First-principles data

Hf4Ni7PdSn4 (space group P-43m) | r2SCAN | atomic volume 15.4 Å^3/atom
(001) Nb2Sn surface (space group I4/mmm), thickness t = 9.1 Å | PBEsol | workfunction 3.72 eV